Simulation summary

According to r2SCAN, a (010)-oriented Mo3Si4Tb2 surface [P2_1/c, No. 14] (top layer TbMo, then Si) has a workfunction of 3.26 eV.
At the r2SCAN level, a (100)-oriented zinc-blende boron phosphide surface (top layer half a plane of P, then B, from the bulk band edges) shows a valence band maximum below the vacuum level of 5.95 eV.
According to HSE06, a (001)-oriented ordered In0.5Ga0.5As surface [I-42d, No. 122] (top layer half a plane of As, then InGa, from the bulk band edges) has a valence band maximum below the vacuum level of 5.28 eV.
According to HSE06, a Pm-for-Ag substitution (Pm_Ag) in AgGaS5Zn3 [P1, No. 1] (on the 1a site, fractional coordinates 0, 0, 0) (remark: further charges may be stable; 4f levels left out) has a (2+/0) CTL above the VBM of 2.37 eV and a (2+/0) CTL below the CBM of 0.49 eV.
According to HSE06, a Si-for-Al substitution (Si_Al) in ordered Ga0.8Al0.2Sb [R3m, No. 160] has a (1+/0) CTL above the VBM of 0.96 eV and a donor ionization energy (1+/0) of 0.00 eV.
According to r2SCAN+rVV10, a (100)-oriented ordered Mg0.25Cd0.75Te surface [P-43m, No. 215] (top layer half a plane of Cd, then 2 Te, from the bulk band edges) has a valence band maximum below the vacuum level of 5.54 eV.
According to HSE06, interstitial F in bixbyite In2O3 [Ia-3] (remark: F_i can rearrange into a lower defect) has an acceptor ionization energy (0/1-) of 0.99 eV and a (0/1-) CTL below the CBM of 1.61 eV.
According to r2SCAN, a random alloy of Ti2.5V2.5Se4 [I4/m] has an average sphere-integrated spin moment magnitude per Ti atom of 0.67 Bohr magnetons and an average sphere-integrated spin moment magnitude per V atom of 1.68 Bohr magnetons.